DFT results

Ge₃SiO₈ (space group P2), [001]–[010] shear strain: +1.5% by HSE06@PBE → calculated bandgap energy 3.87 eV
Zr3VC4 (space group Pm-3m) by r2SCAN → K_0 238 GPa